DFT results

DFT-PBEsol run on Ni₅Pt₂ in C2/m, (100) surface plane, 4.0 Å thick finished: computed energy gap = 0.0 eV
HSE06+D3 run on Cd₂H₂O₃ in P3̄m1, isolated sheet, thickness 1 layer finished: computed energy gap = 2.4 eV
DFT-HSE06 run on Ba2GeNAs in P21/m, (010) surface, 10.4 Å film finished: computed energy gap = 0.7 eV
r2SCAN50 run on BaGeN₂ in I4̄2d finished: computed energy gap = 6.5 eV
r2SCAN+D3(BJ) run on Hf₂Se₄Te₆Zr₃ in Cm, isolated sheet, thickness 1 layer finished: computed energy gap = 0.0 eV
DFT-HSE06 run on In₄Sc₄Y₅ in I4/m, (101) surface plane, 13.2 Å thick finished: computed energy gap = 0.0 eV
DFT-HSE06 run on Au₄Si in C222₁, (001) surface plane, 3.9 Å thick finished: computed energy gap = 0.0 eV
HSE12s run on MgSc2Ni in P4/mmm finished: computed energy gap = 0.0 eV
HSEsol+SOC run on CdHg2Zn2S5 in R3m, (11-20) surface, 6.0 Å film finished: computed energy gap = 2.4 eV
r2SCAN+rVV10 run on scandium monoselenide in P6̄m2, (112̄0) surface plane, 16.3 Å thick finished: computed energy gap = 0.0 eV
DFT-HSE06 run on As₃BiSb₂Sc₆ in C2/m finished: computed energy gap = 0.0 eV
BEEF-vdW run on CuNiSr₂ in R3m, (112̄0) surface plane, 8.3 Å thick finished: computed energy gap = 0.0 eV
DFT-HSE06 run on thallium triiodide in Pnma, (001) surface plane, 9.6 Å thick finished: computed energy gap = 2.7 eV
HISS run on Co₃Fe₅Pt₂ in P4/mmm finished: computed energy gap = 0.0 eV
HISS run on Sr3Ca3Sn10 in C2 finished: computed energy gap = 0.0 eV
DFT (LDA) run on Cu₃Ni in Pmmn finished: computed energy gap = 0.0 eV; vs observed: Cu0.75Ni0.25 (alloy, Fm-3m): band gap = 0 eV (metallic, no gap)
DFT-r2SCAN run on Ir₂O₆Y, (112̄0)-oriented film, ca. 10 Å thick, in the ordered crystal's own setting (remark: not the ground state; doubtful: the gap is so narrow that the bands may be crossed or inverted) finished: computed energy gap = 0.1 eV
DFT-HSE06 run on MgScZr in P4/nmm, (001) surface, 13.4 Å film finished: computed energy gap = 0.0 eV
r2SCAN+D3(BJ) run on AgAu₂ in Cmcm finished: computed energy gap = 0.0 eV
DFT-r2SCAN run on DyNi₂P₂ in I4/mmm, (100) surface plane, 3.8 Å thick (remark: doubtful: the cell isn't fully relaxed) finished: computed energy gap = 0.0 eV
DFT (LDA) run on CaO₆Sr₅ in C2/m, (010) surface plane, 10.8 Å thick finished: computed energy gap = 1.9 eV
DFT-HSE06 run on ordered GaSb₀.₅P₀.₅ in Pmc2₁ finished: computed energy gap = 0.9 eV
HSE12s run on Ge₅PbSe₆ in P6̄2m finished: computed energy gap = 0.0 eV
rev-vdW-DF2 run on AlAuS₂ in Ibam finished: computed energy gap = 1.4 eV
DFT-HSE06 run on LiYbPb, (11-20) film, about 10 Å thick finished: computed energy gap = 0.0 eV
HSE06+D3(BJ) run on ZnSe in C2 finished: computed energy gap = 1.6 eV; vs observed: ZnSe (F-43m): band gap = 2.6 eV (0 K)
optB88-vdW run on MoO₁₁Ta₂W in R3m finished: computed energy gap = 2.6 eV
HISS+SOC run on Nb₅V in C2/m finished: computed energy gap = 0.0 eV
DFT-HSE06 run on WCo5 in P-62m, (10-10) surface, 3.8 Å film finished: computed energy gap = 0.0 eV
HSE06+D3 run on Ga4Se3S in Pmc21 finished: computed energy gap = 2.1 eV
DFT-HSE06 run on CsLi₃S₁₂Ta₄ in Im3̄ finished: computed energy gap = 0.6 eV
HISS run on AgOSeY in R3̄m finished: computed energy gap = 2.0 eV